formula, system, theory, remark, result
amorphous Ga2O3, "O atom (bonded to 4 Ga; to 3 Ga without the defect; 3.56 Å from the defect) at interstitial H (charge -1; as a hydroxyl; nearest metals Ga at 2.4 Å, Ga at 2.5 Å, Ga at 2.5 Å, Ga at 2.6 Å and Ga at 2.7 Å)", r²SCAN, "such values missed their lab check; a learned potential made the glass; metals trap two of the electrons, and in HSE06 such forms are almost never as stable as charge +1; includes a lasting rearrangement of the glass", ¹⁷O QCC (C_Q) 2.71 MHz; asymmetry parameter η of the electric field gradient tensor 0.20
bare Ru(0001) surface, "reaction RuO4 → RuO4* (between the inhibitors) at a full inhibitor layer of butanethiol (bound by BuSH → C4H9S* + ½ H2; 5.7 per nm²), supercell area of 1.57 nm²", rev-vdW-DF2//r2SCAN+rVV10, "not checked against measurements; its electronic state is in doubt; the inhibitors move aside, over an unknown barrier", "final-state energy with products adsorbed, relative to reactants at infinite separation -2.46 eV"
gas-phase reaction Lu(NMe2)3 → LuH(NMe2)2 + MeN=CH2, -, PBE0-D3(BJ), -, "absolute value of the TS imaginary frequency 281 cm^-1; interatomic distance between carbon and hydrogen in the transition state, for the bond that breaks 2.058 Å; interatomic distance between lutetium and nitrogen in the transition state, for the bond that breaks 2.323 Å; interatomic distance between lutetium and hydrogen in the transition state, for the bond that forms 2.036 Å"
reconstructed clean β-Si3N4(0001) surface after replacement of 1.3 N atoms per nm² with 3 F each, cell area 1.50 nm², HSE06//r2SCAN+rVV10, "a rebuilt layer, which a real surface needn't reach", "vacuum-level shift ΔE_vac from the unmodified surface, with the slab-interior potential as reference 0.56 eV"
amorphous In-Ga-Zn oxide (In:Ga:Zn = 2:1:1), "In atom (bonded to 5 O and 1 H; to 6 O without the defect; 2.28 Å from the defect) at interstitial H (charge -1; as H on metal; nearest metals In at 1.8 Å, In at 2.3 Å, Zn at 2.4 Å, Zn at 3.0 Å and Zn at 3.1 Å)", HSE06 on r2SCAN geometries, "such values missed their lab check, which had only other elements; a learned potential made the glass; usually not the lowest form at this charge", ¹¹⁵In nuclear quadrupole coupling constant (C_Q) 293 MHz
"Si-N bond breaking by H2O (H3PO4-assisted, aqueous, Si3N4 cluster model Si(NH2)(OH)2-NHSiH3)", "3 additional explicit water molecules, 1 M etchant, associative mechanism", ωB97M-V/SMD//B3LYP-D4, "this method missed its lab check; the change with temperature is unreliable; probably overstates the barrier, as another protonated group would leave first; ωB97M-V's Si-N barriers are far below those from measured etch rates", "effective activation Gibbs energy at 80 °C (maximum rise above the lowest preceding minimum, reactants and off-path minima included) 44.8 kJ mol⁻¹; log10 of the pseudo-first-order Eyring rate constant per bond in s⁻¹ at 80 °C and 1 mol/L etchant 6.2; effective activation Gibbs energy at 160 °C (maximum rise above the lowest preceding minimum, reactants and off-path minima included) 44.5 kJ mol⁻¹; log10 of the pseudo-first-order Eyring rate constant per bond in s⁻¹ at 160 °C and 1 mol/L etchant 7.6"
"(Ca, Sn)-codoped w-GaN with Ca on 16.7% and Sn on 16.7% of cation sites", "unstressed single-domain crystal, disorder represented by a single Ga32Ca8Sn8N48 quasirandom cell", DFT-LDA, "the same calculation in r2SCAN+rVV10 missed its lab check; the gap is narrow, which makes responses unsure", "piezoelectric charge constant d33 7.2 pm/V; piezoelectric charge constant d31 -3.4 pm/V; piezoelectric charge constant d15 -5.6 pm/V; substrate-clamped piezoelectric response d33,f along c 4.53 pm/V"
reaction 2 MoOF4(g) + 6 HI(g) → Mo(s) + MoO2F2(g) + 3 I2(g) + 6 HF(g), -, CCSD(T) with measured sublimation enthalpies, -, ΔH_rxn(298 K) 0.46 eV